compound  symmetry  theory  remark  energy relative to the Pbcn order [meV/atom]
monoclinic MgNb₂O₆  P2/c  PBE  doubtful: it includes the strain energy of another functional's geometry  80.44